Simulation summary

Calculations on ZnO (F-43m) with rigid-ion Morse (force field) yield a maximum zone-centre phonon frequency ω_max of the modelled cell of 667.4 1/cm.
With PET-OMat-S (machine-learned potential), we obtain for cubic MnGa4 (Im-3m) (-1% equibiaxial strain in (001)) a maximum zone-centre phonon frequency ω_max of the modelled cell of 321.1 1/cm, a strain energy of 1.886 meV per atom and a half-trace of the in-plane stress tensor (compression negative) of -1.688 GPa.
Calculations on tetragonal Sn8PbGe (P4/m) with DFT (PBEsol) yield a maximum zone-centre phonon frequency ω_max of the modelled cell of 111.3 1/cm.
With PET-MAD-S 1.6 (machine-learned potential), we obtain for monoclinic YZrP2 (C2/m) a maximum zone-centre phonon frequency ω_max of the modelled cell of 314.2 1/cm.
With DFT (r2SCAN), we obtain for tetragonal LaYV2O8 (I-4m2) a maximum zone-centre phonon frequency ω_max of the modelled cell of 908.3 1/cm and an E_mix (ref. YVO4 and LaVO4, both I41/amd) of 17.04 meV per atom.
Calculations on monoclinic K2IBr3 (C2/m) with DFT (PBEsol) yield a maximum zone-centre phonon frequency ω_max of the modelled cell of 187.0 1/cm and an E_mix (ref. KBr2 and KI2, both C2/m) of -65.81 meV per atom.
Calculations on monoclinic Sb (C2/m) with DFT-LDA yield a maximum zone-centre phonon frequency ω_max of the modelled cell of 135.2 1/cm.
Calculations on triclinic W2O2I3Br5 (P1) with rVV10 yield a maximum zone-centre phonon frequency ω_max of the modelled cell of 812.2 1/cm.